Within GGA-PBE, Fe4SeTe3 [Fmm2] is found to have a DOS within ~0.4 eV of EF of 0.707 states/eV per atom, a spin polarisation in the vicinity of the Fermi level of 10.43 % and a largest local magnetic moment (spin contribution) of 1.913 Bohr magnetons.
Within HSE06@PBE, a sheet of HfPtS4 [P2/m, monoclinic] (1 layer) is found to have a CBM depth below vacuum of 4.92 eV.